Computed values

Compound  Symmetry  Case  Theory  Remark  Result
rhombohedral Y₂CoWO₆  R3̄  lattice fixed to that of Y₂CoCrO₆  DFT-PBEsol  doubtful  magnetic moment 0.30 μB per atom
orthorhombic Hf₄Ga₃Al  Pmm2  -  PET-OMat-S (machine-learned potential)  -  shear modulus (Hill average) 64.48 GPa; Young's modulus (Hill average) 163.1 GPa; Poisson's ratio (Hill average) 0.265; longitudinal speed of sound in a polycrystal 4.395 km/s; transverse speed of sound in a polycrystal 2.486 km/s; elastic Debye temperature 309.0 K
CoSn4  P4/nbm  +1% biaxial strain in the (001) plane, other dimensions held  DFT-PBEsol  -  mean in-plane stress, positive in tension 1.896 GPa
monoclinic Zr₄Au  C2/m  -  PET-OMAD-S (machine-learned potential)  -  bulk modulus 96 GPa
tetragonal Mg₂La₂Sb₂C  I4/mmm  -  MACE-MPA-0 (machine-learned potential)  -  shear modulus (Hill average) 37.96 GPa; Young's modulus (Hill average) 94.55 GPa; elastic constant C11 111.3 GPa; elastic constant C12 59.72 GPa; elastic constant C13 26.69 GPa; elastic constant C33 111.9 GPa
monoclinic Na₂BaSrB₂O₆  Cm  -  DFT-HSE06  -  calculated band gap 5.38 eV
monoclinic Sn₄PbZnSe₆  C2/m  -  DFT-HSE06  -  onset of strong absorption (10 per μm) 1.389 eV; reflectance at 589 nm 52.40 %; refractive index at 589 nm 5.152; extinction coefficient at 589 nm 2.334; refractive index at 193 nm 0.913; extinction coefficient at 193 nm 1.672
tetragonal Pd₂Co₃Pt₂Ni  I4̄m2  lattice fixed to that of Fe₂Co₃Pt₂Ni  DFT-HSE06  -  magnetic moment 1.12 μB per atom